Computed values

compound  symmetry  system  method  density of states within about 0.4 eV of the Fermi energy [states/eV per atom]
LaYGeSe  R3m  neutral germanium-on-selenium antisite defect (Ge_Se), 28-atom supercell  DFT-HSE06  0.367